Calculated properties

crystal, symmetry, case, theory, remark, result, measured
InCu7O4, "C2/m, #12", "+3.6% (001) biaxial strain, out-of-plane dimension fixed", MACE-MPA-0 (machine-learned potential), -, strain energy per atom 14.29 meV/atom; average in-plane stress (tensile positive) 4.021 GPa, -
ScGe2InTe5, "P3m1, #156", (0001) in-plane biaxial strain of +1%, r2SCAN+rVV10, -, calculated E_gap 0.0 eV, -
PbCd5S3Se3, "Cm, #8", -, SevenNet-0+D3(BJ) (machine-learned potential), without LO-TO splitting, highest Γ-point phonon frequency 265 cm⁻¹, -
AuAg3In, "R3m, #160", (0001) in-plane biaxial strain of +1.5%, PBEsol, -, V/N 18 Å³/atom, -
KBiHfTiO6, "F-43m, #216", -, PBEsol, doubtful, harmonic mean of the directional hole effective masses 1.470 m₀, -
gallium telluride (GaTe), -, "nanosheet, biaxially strained in plane by +1%", PBE0@PBE, -, calculated E_g (direct) 2.741 eV, -
Si9Ge3N16, "P1, #1", "-1.5% (100) biaxial strain, out-of-plane dimension fixed", HSE06@PBE, -, calculated E_gap 5.6 eV, -
La2Ag3Pd3Al4, "Amm2, #38", "-2.4% (100) biaxial strain, out-of-plane dimension fixed", PBE, -, mean nearest-neighbour distance 2.714 Å; shortest La–neighbor distance in the first coordination shell 2.994 Å; maximum distance from La to its first-shell neighbors 3.618 Å, -
BeCd3Zn2S6, "P3m1, #156", -, LDA, doubtful: it includes the strain energy of another functional's geometry, E_f -0.8 eV atom⁻¹, -
wurtzite aluminum nitride, "P63mc, #186", -, PET-OMAD-S+D3(BJ) (machine-learned potential), -, lowest zone-centre optic mode frequency (negative when imaginary) 225.1 cm⁻¹, -
orthorhombic tridymite (SiO2), C2221, -, PBE, -, electron effective mass 0.54 m₀, "SiO2 (amorphous): electron mass 0.5 m_e (film, tunnelling effective mass, thermally grown thin oxide, Fowler-Nordheim tunnelling)"
InGa3Al2P6, "Pm, #6", -, r2SCAN, -, electron effective mass 0.31 m₀, -